According to HSE06, Mg4NbRh5 (space group P4/mmm) has a theoretical energy gap of 0.00 eV.
At the HSE06 level, LuSi (space group P21/m) shows a theoretical energy gap of 0.00 eV. In experiments on LuSi (Cmcm), the band gap is 0 eV (metallic, no gap).